DFT results

According to r²SCAN, CdZr(BO₃)₂ (#148) has an electronic dielectric constant of 3.63, a min ω_opt(Γ) of 134 cm⁻¹ and a frequency of the highest optical mode at the Γ point (LO–TO splitting included) of 1383 cm⁻¹.